Computed values

We ran r2SCAN meta-GGA on a two-dimensional (2D) nanosheet of SnGeS2Se2 (uniaxial ε = -2% along the shortest lattice translation) and found that its strain energy is 3.721 meV atom⁻¹ and its uniaxial stress (tension positive) is -1.566 N/m.
We ran WC on CsCl-type TiFe and found that its average Fermi velocity is 4.090 10⁵ m/s, its direction-averaged ωp is 3.608 eV and its ρ × λ (directional average) is 20.80 10⁻¹⁶ Ω m².